Calculated properties

Formula, Symmetry, Functional, Result, experimental value
Sn, Pm-3m, r2SCAN meta-GGA, K0 53 GPa, Sn (I41/amd): bulk modulus 54.2 GPa (isothermal)
Y2FeGa, P4/mmm, r2SCAN meta-GGA, ε′(633 nm) 7.3; imaginary permittivity ε″ at 633 nm 19, -
NbV₂Fe₃, "P4/mmm, #123", r2SCAN meta-GGA, PDOS(EF) of niobium 4d orbitals per eV per atom of Nb 0.75; PDOS(EF) of vanadium 3d orbitals per eV per atom of V 0.61; PDOS(EF) of iron 3d orbitals per eV per atom of Fe 0.61, -
C₈H₂₄As₆BiN₂RbS₁₂, "R3̄, #148", r²SCAN shifted to the HSE06 gap + SOC, "refractive index at 589 nm (E ⊥ c) 2.68; n (E ∥ c, λ = 589 nm) 2.28", -